When Ca1 Er6 Po2 Rh2 [Imm2] (element: F) is calculated with r²SCAN (remark: 4f levels left out), the average binding energy per F atom in the voids is 6.05 eV, the volumetric strain ΔV/V_0 due to filling with F is 1.6 %, the fluorine uptake in atoms per formula unit is 2, the ΔE vs. competing phases (F-filled host) is 57 meV/atom and the average binding energy of inserted F is 6.05 eV. When Ca3Er4Rh2Po2 [Imm2] (element: F) is calculated with r²SCAN (remark: 4f levels left out), the average binding energy per F atom in the voids is 6.15 eV, the volumetric strain ΔV/V_0 due to filling with F is 1.0 %, the fluorine uptake in atoms per formula unit is 1, the ΔE vs. competing phases (F-filled host) is 194 meV/atom and the average binding energy of inserted F is 6.15 eV.